Computed values

LAK ΔSCF on r²SCAN geometries run on In-Ga-O in the amorphous phase (In:Ga at. ratio 3:1), In atom (neighbours O at 2.15, 2.18, 2.23, 2.24, 2.27 and 2.36 Å; nearest metal Ga at 3.22 Å; 2.99 Å from the defect) at interstitial H (charge +1; as a hydroxyl; nearest metals In at 2.6 Å, In at 2.7 Å, In at 2.8 Å, In at 2.9 Å and In at 3.0 Å) (remark: not checked against measurements; a learned potential made the glass; includes a lasting rearrangement of the glass; without the cell's charged background, about 0.2 eV higher per unit of positive charge) finished: EB(In 3d) − ⟨EB(In 3d, defect-free film)⟩ = 0.59 eV